According to rev-vdW-DF2, the band of the Si-O stretch of OH bonded to Si (mixed with the motion of the slab's own bonds; the higher in wavenumber of 2 such; 3 modes per cell) at the reacting site before the step O-Hf(C5H5)2Cl* + H2O → O-Hf(C5H5)2(OH)* + HCl (earlier: HfCp2Cl2 binds at O-H and loses Cl as HCl) on (101)-oriented alpha-cristobalite SiO2 with 4.9 Q3 Si-OH surface sites per nm² (slab model with a cell area of 1.6 nm²) (remark: not checked against measurements) has an infrared intensity (per cell, field normal to the surface) of 78 km/mol.